First-principles data

Fe<sub>3</sub>Ga<sub>2</sub> [R-3m, no. 166] by r2SCAN -> resistivity times mean free path along worst axis 18.0 ×10⁻¹⁶ Ω m², spin polarisation of current 54 %
Sc2MgAu3 [P-3m1] by r2SCAN -> interband ε2 (0.5 eV) 122, interband ε2 (0.75 eV) 36, interband ε2 (1 eV) 18, interband ε2 (1.25 eV) 12, interband ε2 (1.5 eV) 8.9, interband ε2 (2 eV) 6.2